Simulation summary

| Formula | System | Theory | Remark | Quadrupole coupling C_Q of ¹⁷O [MHz] | Field-gradient asymmetry η |
|---|---|---|---|---|---|
| amorphous InGaZnO4 quenched at 270 K/ps | O atom (bonded to 2 In, 1 Ga and 1 Zn; 3.04 Å from the defect) at interstitial H (charge -1; as a hydroxyl; nearest metals Zn at 2.4 Å, Ga at 2.4 Å, Ga at 2.5 Å, In at 2.7 Å and Zn at 2.7 Å) | DFT (r2SCAN) | such values missed their lab check; a learned potential made the glass; the structure isn't a minimum in HSE06; it may ionize in a larger cell; metals trap two of the electrons, and in HSE06 such forms are almost never as stable as charge +1 | 2.33 | 0.82 |